First-principles data

DFT (LDA) predicts that LiScNiSi [#216] (remark: without LO-TO splitting) has a highest-frequency Γ mode without LO–TO splitting of 469 cm^-1. DFT (r2SCAN) gives In3B2As4Sb [#8] a lattice parameter along the a axis of 21.11 Å, a unit-cell edge length b of 3.970 Å, a unit cell dimension c of 5.650 Å, a volumetric mass density of 5.723 g/cm^3, a mean nearest-neighbour distance of 2.314 Å and an interaxial angle β in the conventional cell of 105.2 degrees. DFT-PBEsol predicts that InAlAs2 [P3m1] (-3% biaxial strain in the (11-20) plane) has a V/N of 24.6 Å³/atom. PBEsol+SOC gives MgCrSi4O10 [#130] a net spin moment of 0.25 μ_B/atom. WC predicts that InAuSb [#216] (at the lattice parameters of InNiSb) has a DOS within ~0.2 eV of E_F of 0.526 states/eV per atom and an average Fermi velocity of 7.879 10⁵ m/s. DFT (r2SCAN) predicts that LaNi7O12 [#204] (pressure: 9 GPa) has a net spin moment of 0.35 μ_B/atom. DFT (r2SCAN) gives W2PtAl3 [#166] a formation energy from the elements of -0.34 eV atom⁻¹. PET-MAD-S 1.6 (machine-learned potential) predicts that AgHg2GaS4 [#121] has a V/N of 23.8 Å³/atom. DFT (r2SCAN) predicts that Ba2Ca2LiZn [#38] has a lattice parameter along the a axis of 4.606 Å, a unit-cell edge length b of 4.476 Å, a unit cell dimension c of 23.92 Å, a volumetric mass density of 2.876 g/cm^3 and a mean nearest-neighbour distance of 3.181 Å. DFT (LDA) gives ZrRu2Sn [#225] a V/N of 16.2 Å³/atom. DFT-PBEsol predicts that TaW6Nb [#123] has a formation energy from the elements of -0.08 eV atom⁻¹. DFT (r2SCAN) gives VPtGa [#63] (remark: doubtful: it includes the strain energy of another functional's geometry) a formation energy from the elements of -0.62 eV atom⁻¹.